Within r2SCAN+rVV10, Ca9(HTe)(OH)17 (Cm, No. 8) is found to have a layer exfoliation energy of 13.8 meV/Å^2.

Within r2SCAN+D4, ScI2 (P-3m1) is found to have a layer exfoliation energy of 10.8 meV/Å^2.

V2O5 (C2/m, No. 12) was studied in r2SCAN+U+rVV10, where its layer exfoliation energy equals 12.4 meV/Å^2 and its exfoliation energy excluding the vdW contribution equals 0.80 meV/Å^2.

PdInTe4 (P2/m, No. 10) was studied in r2SCAN+rVV10, where its layer exfoliation energy equals 37.4 meV/Å^2 and its exfoliation energy excluding the vdW contribution equals 20.6 meV/Å^2.